Crystal	Symmetry	Case	Theory	Remark	Result
ordered InAs0.875P0.125	#216	phosphorus-on-indium antisite defect, at (0.13, 0.13, 0.13) on a 16e lattice site	r2SCAN+rVV10 with HSE06 band edges	further charges may be stable	double donor level (2+/1+) above Ev 0.43 eV; double donor level (2+/1+) below Ec 0.10 eV
K3 Na1 O6 Th2	#15	thorium-on-sodium antisite defect	DD-RSH-CAM	further charges may be stable	triple donor level (3+/2+) above Ev 5.56 eV; triple donor level (3+/2+) below Ec 1.50 eV; transition level (2+/0) above Ev 6.23 eV; transition level (2+/0) below Ec 0.83 eV; acceptor level (0/1-) above Ev 6.75 eV; acceptor level (0/1-) below Ec 0.30 eV
AgCd2AlS4	I-42m	Dy on Cd's site	HSE06	4f levels left out	donor level (1+/0) above Ev 2.43 eV; donor level (1+/0) below Ec 0.04 eV
tetragonal BaO2	I4/mmm	Cl on O's site	r2SCAN with HSE06 band edges	-	donor level (1+/0) above Ev 1.71 eV; donor level (1+/0) below Ec 2.11 eV; acceptor level (0/1-) above Ev 1.91 eV; acceptor level (0/1-) below Ec 1.91 eV
ordered Mg0.5Zn0.5Se	#33	aluminum-for-zinc substitution	r2SCAN+rVV10 with HSE06 band edges	-	donor level (1+/0) above Ev 3.08 eV; donor level (1+/0) below Ec 0.04 eV
Ba2 O1 Te1	#129	vacancy on the tellurium sublattice	DD-RSH-CAM	-	double donor level (2+/1+) above Ev 2.03 eV; double donor level (2+/1+) below Ec 1.18 eV; donor level (1+/0) above Ev 2.94 eV; donor level (1+/0) below Ec 0.26 eV
Ga1 In1 O4 Zn1	#10	complex of a zinc-on-gallium antisite defect and a silicon-for-gallium substitution, atomically ordered alloy	HSE06	-	donor level (1+/0) above Ev 0.30 eV; donor level (1+/0) below Ec 2.69 eV
Bi2Te3	C2/m	Mg on Bi's site, site 4i at 0.23 0 0.69	r2SCAN+rVV10 with HSE06 band edges	-	transition level (1+/1-) above Ev 0.42 eV; transition level (1+/1-) below Ec 0.12 eV
Ba1 O9 Te1 W2	#4	tellurium-on-barium antisite defect	DD-RSH-CAM	-	transition level (4+/2+) above Ev 1.57 eV; transition level (4+/2+) below Ec 4.20 eV; double donor level (2+/1+) above Ev 3.18 eV; double donor level (2+/1+) below Ec 2.59 eV; donor level (1+/0) above Ev 4.16 eV; donor level (1+/0) below Ec 1.61 eV
B1 Na1 S2	#167	sulfur self-interstitial	r2SCAN with HSE06 band edges	-	double donor level (2+/1+) above Ev 0.34 eV; double donor level (2+/1+) below Ec 3.16 eV; donor level (1+/0) above Ev 0.54 eV; donor level (1+/0) below Ec 2.95 eV; transition level (0/2-) above Ev 1.98 eV; transition level (0/2-) below Ec 1.52 eV
Bi1 In1 S3	#11	fluorine-for-sulfur substitution, at (0.43, 0.25, 0.15) on a 2e lattice site	r2SCAN+rVV10 with HSE06 band edges	further charges may be stable	donor level (1+/0) above Ev 1.91 eV; donor level (1+/0) below Ec 0.06 eV
ordered CaSe0.2S0.8	#12	vacancy on the selenium sublattice	r2SCAN with HSE06 band edges	further charges may be stable	double donor level (2+/1+) above Ev 1.58 eV; double donor level (2+/1+) below Ec 1.66 eV; donor level (1+/0) above Ev 2.67 eV; donor level (1+/0) below Ec 0.56 eV